- Ce-substituted ZrO2 with the tetragonal P42/nmc structure and an Ce cation fraction of 37.5%, zero stress, one Zr20Ce12O64 special quasirandom structure (SQS): r²SCAN+rVV10 smallest pseudocubic lattice constant 5.213 Å, length of the middle pseudocubic axis 5.219 Å, largest pseudocubic lattice parameter 5.291 Å
- hafnium orthosilicate (I41/amd, tetragonal), ruthenium interstitial defect: HSE06 nearest-neighbor Ru-O distance (charge state -4) 2.12 Å
- hydroxylated α-Al2O3(0001), with 15.3 bridging OH per nm², surface O atom (bonded to H and 2 Al, and to Ga of the adsorbate; donating 2 H bonds to O; level with the adsorbate-free surface's top heavy atom) beside intact adsorbed GaCl, coverage 0.73 per nm²: r²SCAN+rVV10 (remark: partly dissociated, with a bond stretched by over 18%) r(O-H) 0.98 Å, length of the shortest oxygen–aluminum bond 1.85 Å, maximum bond distance r_max(O–Al) 1.98 Å, O–Ga bond length to the adsorbate 2.17 Å, H···O length of the shortest donated hydrogen bond 1.99 Å
- zinc-blende Si0.5Ge0.5, boron atom occupying a silicon lattice site neighboring a germanium vacancy, ordered alloy, total magnetic moment 0 μB for q = -1 and 1 μB for q = -2: HSE06 (remark: the same atoms are lower as another defect; the spin is unsure; the pair isn't bound at some charges; such energies were too low in their lab check) optical ionization energy (vertical) for electron detrapping from charge -2 0.32 eV, vertical optical emission energy, defect to valence band, charge -2 before capture 0.77 eV
- CCHCHC(C)CCHO(a) → CCHCHC(C)C(a) + HCO(a) on the ruthenium (0001) surface: RPBE//rev-vdW-DF2 (remark: not checked against measurements) reaction energy with each species adsorbed separately 0.22 eV
- amorphous InGaZnO_x (In/Ga/Zn molar ratio 10/1/1), O atom (bonded to 3 In and 1 Zn; 3.92 Å from the defect) at an O vacancy holding one H (charge +1; as H on metal; the missing O was bonded to 4 In; nearest metals In at 2.2 Å, In at 2.2 Å, In at 2.5 Å, In at 3.1 Å and Zn at 3.4 Å): HSE06 on r²SCAN geometries (remark: such values missed their lab check; a learned potential made the glass) ¹⁷O quadrupolar coupling constant C_Q -2.63 MHz
- IGZO (P2/m, monoclinic), silicon atom occupying a gallium lattice site neighboring an oxygen self-interstitial, row-ordered Ga/Zn, charge state -1, C1 symmetry: RPBE at r²SCAN's lattice average distance between the defect Si atom and 4 neighboring O atoms 1.699 Å, 2nd shortest d(O–Si) at the defect 1.699 Å
- isolated slab with 8 metal-atom layers built from bulk ferroelectric Pca21 ZrO2 in the (011) orientation, polarization along c, per 38 Å² cell: 2 H2O on each side, 1 H⁺ removed from the positive side and added to the negative side: LDA on r²SCAN+rVV10 geometries (remark: not checked against measurements; rough, as the bare film leaves this phase) H2O adsorption energy per cell relative to the bare film (negative = favorable) -6.085 eV
- baddeleyite-type hafnia, barium atom occupying a hafnium lattice site, total magnetization (μB): 0 for q = 0, 1 for q = -1: HSE06 (remark: one charge is never the lowest (negative U)) transition level ε(0/-1) measured from the VBM 1.65 eV, transition level ε(0/-1) measured down from the CBM 4.07 eV
- aqueous-phase scission of the gallium–phosphorus bond in Ga(OH)2(H2O)-PH2 (a molecular model for GaP) by HF, 2 added explicit waters, c(etchant) = 1 mol/L, via initial addition of the new group to the metal: r²SCAN-D4/SMD//B3LYP-D4 (remark: this method missed its lab check; in ωB97M-V/SMD it lies below a neighboring minimum, so is no barrier from that side; includes the metal's uptake of water; the metal may hold too few waters) free energy at 25 °C of the third activated complex (cleavage of the Ga-P bond) with the separated reactants taken as zero -21.1 kJ mol⁻¹
- hydroxylated α-cristobalite SiO2(101) (single silanols, 4.9 OH/nm²), band of the bend of OH bonded to Si (one mode per cell) at the reacting site after the step O-H* + RuCp2 → O-Ru(C5H5)* + CpH, cell area 1.6 nm²: PBEsol (remark: not checked against measurements; the product may have lower forms; rough, from few k-points) integrated IR absorption intensity per cell, summed over both in-plane polarisations 23 km/mol
- reaction CH2CCH* → CH2C* + CH* on Si/Ti-terminated C54-TiSi2(131) (axes a < b < c): r²SCAN+rVV10//rev-vdW-DF2 (remark: the same calculation in rev-vdW-DF2 missed its lab check; a much lower path may exist) Ea from the adsorbed reactant 1.25 eV
- amorphous InGaZnO_x (In/Ga/Zn molar ratio 5/1/3), O atom (bonded to 1 In, 1 Ga and 1 Zn; to 2 In, 1 Ga and 1 Zn without the defect; 3.17 Å from the defect) at interstitial H (charge -1; as a hydroxyl; nearest metals Ga at 2.4 Å, Ga at 2.6 Å, Zn at 2.6 Å, In at 2.7 Å and In at 2.8 Å): HSE06 on r²SCAN geometries (remark: such values missed their lab check; a learned potential made the glass; it may ionize in a larger cell; metals trap two of the electrons, and in HSE06 such forms are almost never as stable as charge +1; includes a lasting rearrangement of the glass) ¹⁷O quadrupolar coupling constant C_Q 5.73 MHz
- beta-gallium(III) oxide (C2/m, monoclinic), hydrogen atom occupying an oxygen lattice site, 3-fold O site with 2 tetrahedral Ga neighbors, q = +1: PBEsol on-site spring constant k_min of hydrogen in the most compliant direction 1.8 eV/Å², middle eigenvalue of the on-site force-constant matrix of H 3.9 eV/Å², largest eigenvalue of the on-site force-constant matrix of H 7.5 eV/Å²
- amorphous Si3N4 with 4.3 NH2 and 4.3 NH per nm², Mo(CO)6 adsorbed on a full inhibitor layer of acetylacetone (enol) (bound by Hacac + NH2* → C5H7O2* + NH3; 3.4 per nm²), less one molecule per cell,, 1.16 nm² cell, gas at 10 Pa: transition-state theory on rev-vdW-DF2//r²SCAN+rVV10 (remark: not checked against measurements; one patch of a glass that a learned potential made; the slab has a lower form; with estimated vibrations) common logarithm of the fraction of sites occupied by the intact molecule at equilibrium at 250 °C, disregarding reactions -8.1
- [MoO(H2O2)(O2)2(H2O)] in aqueous solution, roughly pentagonal bipyramidal, singlet, ligand bound by 4 O and 1 OH, protonated at O and coordinated O; ligand, in any protonation state: peroxide: B3LYP-D4/C-PCM with no outer waters shortest Mo–O_lig distance 1.930 Å, longest bond length from Mo to the ligand's O 1.940 Å, bond length from Mo to the ligand's OH 2.608 Å, Mo–O(oxo) bond distance 1.673 Å, Mo–O(H2O) bond length 2.136 Å
- gas-phase reaction Y(MeCp)3 → Y(MeCp)2 + MeCp: a collision-limit estimate on ωB97M-V//PBE0-D3(BJ) (remark: not checked against measurements) common logarithm of an upper bound on the high-pressure-limit rate constant in s⁻¹ at 200 °C -22.9, common logarithm of an upper bound on the high-pressure-limit rate constant in s⁻¹ at 300 °C -15.3, common logarithm of an upper bound on the high-pressure-limit rate constant in s⁻¹ at 400 °C -9.9
- Hf0.25Zr0.75O2:Ba (6.25 cat%) in the monoclinic P21/c phase with compensating V_O on 3.12% of sites, zero stress, one Zr23Hf7Ba2O62 special quasirandom structure (SQS): PBEsol (remark: not checked against measurements) mean electronic dielectric constant 5.18
- surface reaction SiHCl3_ad → SiCl3_ad + H_ad on Si-terminated CoSi2(111) in the presence of 9.0 coadsorbed Cl per nm², surface cell area 1.12 nm²: harmonic transition-state theory on r²SCAN+rVV10//rev-vdW-DF2 (remark: the same calculation in rev-vdW-DF2 missed its lab check on clean surfaces' barriers; the surface itself rearranges; the barrier may be too high, as the path starts above the reactants' lowest state; the layer rearranges into a higher form than its reference, and a lower one may exist; may include a further rebuilding of the surface; may be too fast, as any rise to the separated fragments isn't counted) decadic logarithm of the forward rate coefficient in s⁻¹ at 200 °C -18.9, decadic logarithm of the forward rate coefficient in s⁻¹ at 300 °C -13.6, decadic logarithm of the forward rate coefficient in s⁻¹ at 400 °C -9.9
- amorphous HfO2 on amorphous InGa3Zn2O8, Ga atom (bonded to 5 O at 1.82 to 2.03 Å; 4.1 Å from the defect's centre; 2.2 Å into the amorphous InGa3Zn2O8 from the interface) at C on O's site with added H (charge +4; spin moment 1 μB; 1.0 Å into the amorphous InGa3Zn2O8 from the interface) in a stack: HSE06 ΔSCF (remark: atoms' shifts narrowly missed their lab check; one small model of the interface; the mean of any spin-split line; includes a wider rearrangement of the stack; atoms move off their sites; a lower structure may be missing) Ga 2p CLS vs. the same atom with the defect absent 0.52 eV
- Sn_Si in IrSi(011) (Si termination, depth 1.5 Å), lattice constants ordered b < a < c: r²SCAN+rVV10 on rescaled rev-vdW-DF2 geometries (remark: the same calculation in rev-vdW-DF2 missed its lab check on pure metals; metastable, as the impurity lies lower away from the site) substitution energy E_sub (Sn from solid α-Sn, Si to solid Si) 1.77 eV
- single Br dopant replacing a host atom 2.3 Å under the Pd(111) surface: rev-vdW-DF2 (remark: this method missed its lab check on pure metals) E_f(Br_Pd) vs. HBr(g) − 0.5 H2(g) and solid Pd 1.38 eV, segregation energy ΔE_seg referenced to a like site 4.5 Å beneath the surface (negative values favour this site) -0.02 eV
- iridium (Fm-3m, cubic), unsupported nanowire of diameter 1.69 nm with its axis along [110], made, 43 atoms per unit cell, T = 300 K, transport along the wire axis, projected onto atomic spheres: r²SCAN (remark: the k-mesh may miscount a channel) fraction of the ballistic conductance carried by undercoordinated atoms 54.0 %
- bare Mo(110), reaction [C4H9S]* + Ru(tmm)(CO)3 → [C4H9S]Ru(tmm)(CO)2* + CO (Ru(tmm)(CO)3 = tricarbonyl(trimethylenemethane)ruthenium) at a full inhibitor layer of butanethiol (bound by BuSH → C4H9S* + ½ H2; 5.9 per nm²), less one molecule per cell,, 1.54 nm² cell, gas at 10 Pa: transition-state theory on r²SCAN+rVV10 (remark: not checked against measurements; from a constrained structure, not a true saddle; the separated products may be too high; the top may be a constrained point on the way into the layer; with estimated vibrations) log10 of the net turnover frequency in s⁻¹ at 150 °C, neglecting competing reactions -18.8, log10 of the net turnover frequency in s⁻¹ at 250 °C, neglecting competing reactions -15.7, log10 of the net turnover frequency in s⁻¹ at 350 °C, neglecting competing reactions -13.6
- inverse spinel zinc orthostannate (P4122, tetragonal), silicon atom occupying a zinc lattice site, 4c Wyckoff site, 4 O neighbors, mean distance 1.99 Å: HSE06 nearest-neighbor Si-O distance (charge state +2) 1.66 Å, magnitude of the Si displacement from its lattice site for defect charge +2 0.03 Å
- gas-phase reaction BiBr2 → BiBr + Br: PBE0-D3(BJ) d(Bi-Br) to the leaving ligand in the reactant 2.575 Å, total Wiberg-Mayer bond order to the leaving ligand 0.97, compliance-based force constant of the bond that breaks 172 N/m, Bader fragment charge of the leaving ligand before dissociation -0.46 e, electronic bond dissociation energy without fragment relaxation 277 kJ mol⁻¹
- w-Al0.75Sc0.25N:Y with Y at 16.7% of cation sites, 0% biaxially strained (0001) film, disorder represented by a single Al28Sc12Y8N48 SQS, concerted polarization flip through the flat-layered hexagonal structure: r²SCAN+rVV10 V/N_cation at the transition state 22.66 Å3, saddle-point c/a ratio 1.390, computed band-gap energy (at the transition state) 1.68 eV
- gaseous SnCl3(OCH2CF3), name: trichloro(2,2,2-trifluoroethoxo)tin: r²SCAN-D4//ωB97X-D3(BJ) (remark: not checked against measurements) vertical IE 10.68 eV, adiabatic ionization energy (AIE) 10.12 eV, vertical electron affinity 1.18 eV, adiabatic EA 2.66 eV, VDE (anion) 3.86 eV
- a 5-layer stack of WSe2 in AbA CaC BcB CbC BcB stacking, sites lettered from the bottom, anions in capitals: rev-vdW-DF2 (remark: not checked against measurements) lattice constant a (taken from the isolated layer and kept fixed) 3.299 Å, layer-layer binding energy per vdW interface 22.79 meV/Å^2, change in electrostatic potential from the bottom vacuum to the top vacuum 106.5 mV, out-of-plane polarization P_2D (positive upward) 0.943 pC/m
- the reaction MeCpH* → (MeCp)* + H* on Pt(111), MeCpH: 1-methylcyclopentadiene: rev-vdW-DF2 breaking C-H bond distance at the TS 1.54 Å, imaginary frequency of the transition state (magnitude, rigid slab) 637 cm^-1, transition-state net Bader charge of the adsorbate 0.25 e, ZPVE correction to the forward barrier height -0.19 eV
- gaseous BEtCl, name: chloro(ethyl)boron: ωB97M-V//ωB97X-D3(BJ) (remark: not checked against measurements) vertical IE 7.74 eV, vertical electron affinity 0.13 eV, adiabatic EA 0.76 eV, VDE (anion) 1.25 eV
- clean Ge(001)-2×1, reaction Si3H8(g) → Si2H5* + SiH3* (dissociative adsorption; the two halves go to facing atoms of two dimer rows) at whichever two nearby dimer atoms give the lowest path (bare Ge and bare Ge), 2.56 nm² cell: r²SCAN+rVV10 zero-point energy correction to the activation energy from the adsorbed state 0.02 eV, ZPE correction to the transition state energy, referenced to the separated reactants 0.02 eV, ZPE shift of the initial-state adsorption energy (before reaction) 0.00 eV, zero-point vibrational energy (ZPVE) correction to the reaction energy of the product relative to the separated reactants 0.04 eV